Computed values

Compound & Case & Method & Remark & Result \\
\hline
dissociation of adsorbed Al(C2H5)Cl into adsorbed AlCl and C2H5 on the Al-terminated Ni2Al3(10-11) surface & - & optB88-vdW//rev-vdW-DF2 & the same calculation in rev-vdW-DF2 missed its lab check; the barrier may be too low, as DFT didn't follow the whole path & activation barrier relative to the adsorbed reactant 0.37 eV \\
loss of one O atom from adsorbed MoO2F2 to the Mo(110) surface, leaving MoOF2* and O*, at a C2H5 precoverage of 3.6 per nm² & surface cell area 1.12 nm² & r2SCAN+rVV10//rev-vdW-DF2 & the same calculation in rev-vdW-DF2 missed its lab check on clean surfaces' barriers; the layer rearranges into a higher form than its reference, and a lower one may exist & activation barrier relative to the adsorbed reactant 0.27 eV; transition-state energy referenced to the vapour-phase reactant -4.18 eV \\
dissociation of adsorbed SiH2Cl2 into adsorbed SiH2Cl and Cl on the I-covered, Si-terminated TaSi2(10-12) surface (6.5 I nm⁻²) & surface cell area 1.53 nm² & rev-vdW-DF2 & this method missed its lab check on clean surfaces' barriers; the surface itself rearranges; an adsorbed state may be short-lived; it may split as it lands; the layer rearranges into a higher form than its reference, and a lower one may exist; the search may have missed a lower arrangement of the layer & activation barrier relative to the adsorbed reactant 1.96 eV \\
cyclo[C(CH2CH3)(O)CHCHCHCH]* → EtCp* + O* on Ir(100) & - & r2SCAN+rVV10//rev-vdW-DF2 & the same calculation in rev-vdW-DF2 missed its lab check & activation barrier relative to the adsorbed reactant 0.73 eV \\
the reaction Ti(cyclo[CCHCHCHCH])(N(CH3)2)3* → Ti(N(CH3)2)3* + cyclo[CCHCHCHCH]* on Si/Ti-terminated C54-TiSi2(131) (axes a < b < c) & - & optB88-vdW//rev-vdW-DF2 & the same calculation in rev-vdW-DF2 missed its lab check; an adsorbate's ring lies on the surface, and has nearly left its metal; the barrier may be too low, as DFT didn't follow the whole path & activation barrier relative to the adsorbed reactant 0.57 eV \\
the reaction Si3H8* → SiH3SiH2SiH2* + H* on Si-terminated tetragonal MoSi2(112) precovered with 5.6 I per nm² & 1.24 nm² cell & RPBE//rev-vdW-DF2 & the surface itself rearranges; the barrier may be far too high, as the path may not begin at the reactant's lowest pose; the layer rearranges into a higher form than its reference, and a lower one may exist; the search may have missed a lower arrangement of the layer; the reactant is unbound in this method, so this means little & activation barrier relative to the adsorbed reactant 2.02 eV \\
dissociation of adsorbed SiHCl3 into adsorbed SiCl3 and H on the Cl-covered, Si-terminated NiSi2(111) surface (8.7 Cl nm⁻²) & surface cell area 1.15 nm² & optB88-vdW//rev-vdW-DF2 & the same calculation in rev-vdW-DF2 missed its lab check on clean surfaces' barriers; the surface itself rearranges; the barrier may be too high, as the path starts above the reactants' lowest state; the layer rearranges into a higher form than its reference, and a lower one may exist & activation barrier relative to the adsorbed reactant 2.70 eV \\
elementary step AlClF* + * → AlF* + Cl* on NiAl(100) with Al termination & - & rev-vdW-DF2 & this method missed its lab check & activation barrier relative to the adsorbed reactant 0.23 eV \\
the reaction AlCpCl* → AlCl* + (Cp)* on Al/Ru-terminated RuAl(110) & - & rev-vdW-DF2 & this method missed its lab check; an adsorbate's ring lies on the surface, and has nearly left its metal & activation barrier relative to the adsorbed reactant 0.14 eV \\
reaction cyclo[CH(SiI3)CHCHCHCH]* → cyclo[CH(SiI2)CHCHCHCH]* + I* on Si-terminated ZrSi2(021) (axes c < a < b) & - & rev-vdW-DF2 & this method missed its lab check & activation barrier relative to the adsorbed reactant 0.55 eV; transition-state energy referenced to the vapour-phase reactant -1.15 eV \\
reaction TaH3(cyclo[CCHCHCHCH])(Cp)* → TaH3(Cp)* + cyclo[CCHCHCHCH]* on N-terminated ε-TaN(10-11) & - & RPBE//rev-vdW-DF2 & an adsorbate's ring lies on the surface, and has nearly left its metal; the saddle has no imaginary mode on a rigid slab; the barrier may be too low, as DFT didn't follow the whole path & activation barrier relative to the adsorbed reactant 0.80 eV \\
H abstraction from adsorbed BH2OC(CH3)(CHC(CH3)(O)), giving BHOC(CH3)(CHC(CH3)(O))* + H*, on Ru(10-11) & - & optB88-vdW//rev-vdW-DF2 & the same calculation in rev-vdW-DF2 missed its lab check; a lower, chelated state may have been missed; further bonds break past the saddle & activation barrier relative to the adsorbed reactant 0.01 eV \\
reaction PtCl2(CO)2* → PtCl2(CO)* + CO* on Si-terminated PtSi(011) (axes b < a < c) precovered with 2.5 H per nm² & surface cell area 1.58 nm² & rev-vdW-DF2 & this method missed its lab check on clean surfaces' barriers; a pose with a barely broken bond is lower; an adsorbed state may be short-lived; it may split as it lands; a lower path, on which other bonds change too, may exist & activation barrier relative to the adsorbed reactant 0.38 eV \\
reaction Al(C2H5)2(hfac)* → Al(C2H5)2* + hfac* on Al/Cu-terminated θ-CuAl2(101) & hfac: hexafluoroacetylacetonate & RPBE//rev-vdW-DF2 & the path may rise further; only an estimate, as no saddle converged; the reactant is unbound in this method, so this means little & activation barrier relative to the adsorbed reactant 1.06 eV \\
the reaction Al(C2H5)(Cp)* → Al(Cp)* + C2H5* on Al/Cu-terminated η2-CuAl(001) (axes b < c < a) & - & RPBE//rev-vdW-DF2 & - & activation barrier relative to the adsorbed reactant 0.09 eV \\
the reaction SiH3F* → SiH3* + F* on Ni/Si-terminated NiSi(010) (axes b < a < c) & - & rev-vdW-DF2 & this method missed its lab check & activation barrier relative to the adsorbed reactant 0.62 eV; transition-state energy referenced to the vapour-phase reactant -0.28 eV \\
the reaction Al(MeCp)Cl* → AlCl* + (MeCp)* on Al-terminated D023-ZrAl3(110) & - & rev-vdW-DF2 & this method missed its lab check & activation barrier relative to the adsorbed reactant 0.44 eV \\
RhH(PF3)4* → Rh(PF3)4* + H* on Rh(111) precovered with 7.6 O/nm² & surface cell area 1.57 nm² & RPBE//rev-vdW-DF2 & an adsorbed state may be short-lived; it may split as it lands; the layer has a lower arrangement that the search missed; the search may have missed a lower arrangement of the layer; the reactant is unbound in this method, so this means little & activation barrier relative to the adsorbed reactant 1.64 eV \\
the reaction Hf(NH3)F* → HfF* + NH3* on Hf/N-terminated HfN(100) & - & RPBE//rev-vdW-DF2 & - & activation barrier relative to the adsorbed reactant 0.94 eV \\
the reaction Si2Cl6* → SiCl2SiCl3* + Cl* on Si-terminated CoSi2(111) precovered with 2.7 Me-amd per nm² & 1.49 nm² cell, Me-amd: N,N'-dimethylacetamidinate & rev-vdW-DF2 & this method missed its lab check on clean surfaces' barriers; the layer has a lower arrangement that the search missed; the barrier may be too low, as DFT didn't follow the whole path & activation barrier relative to the adsorbed reactant 0.24 eV; transition-state energy referenced to the vapour-phase reactant -0.32 eV \\
reaction Hf(cyclo[CCHCHCHCH])Cl3* → HfCl3* + cyclo[CCHCHCHCH]* on Si-terminated HfSi(210) (axes b < c < a) & - & RPBE//rev-vdW-DF2 & an adsorbate's ring lies on the surface, and has nearly left its metal; the saddle has no imaginary mode on a rigid slab & activation barrier relative to the adsorbed reactant 0.08 eV \\
Si2H6* → 2SiH3* step on Si-terminated NbSi2(10-12) + 6.5 Br/nm² & surface cell area 1.53 nm² & r2SCAN+rVV10//rev-vdW-DF2 & the same calculation in rev-vdW-DF2 missed its lab check on clean surfaces' barriers; the surface itself rearranges; an adsorbed state may be short-lived; the layer rearranges into a higher form than its reference, and a lower one may exist; only an estimate, as no saddle converged & activation barrier relative to the adsorbed reactant 1.80 eV \\
dissociation of adsorbed Si3H8 into adsorbed SiH3SiH2SiH2 and H on the F-covered, Si-terminated Mo3Si(110) surface (14.8 F nm⁻²) & surface cell area 1.35 nm² & rev-vdW-DF2 & this method missed its lab check on clean surfaces' barriers; the surface itself rearranges; the layer rearranges into a lower form than its reference; it may split as it lands; the layer has a lower arrangement that the search missed; counts from the reactant's rearranged layer; the top may be too high, as its layer is in a higher form than the reactant's; may include a further rebuilding of the surface & activation barrier relative to the adsorbed reactant 0.53 eV \\
Pt(CH3)2(CO)2* dissociation into Pt(CH3)2(CO)* and CO* on Pt(111) & - & r2SCAN+rVV10//rev-vdW-DF2 & the same calculation in rev-vdW-DF2 missed its lab check & activation barrier relative to the adsorbed reactant 0.07 eV; transition-state energy referenced to the vapour-phase reactant -3.16 eV \\